Simulation summary

crystal  case  functional  remark  vertical charge transition level above the VBM of amorphous Al₂O₃ (charge +1 → +2) [eV]  Franck-Condon shift in the final state of the +1 → +2 charge transition [eV]  configuration coordinate displacement ΔQ for the +2/+1 transition [amu^½ Å]
O vacancy in the vicinity of the a-SiO₂/a-Al₂O₃ interface  distance to interface 1 = 5.2 Å, in a-Al₂O₃, Al coordination number 4  HSE06  one site in one model; a metastable level; the glass itself may hold the carrier; a nearby site is lower; a lower state of another sort isn't counted; includes a wider rearrangement of the stack; not converged with the cell's size; a lower structure may be missing; this method missed its lab check; includes rebonding  2.83  1.87  3.9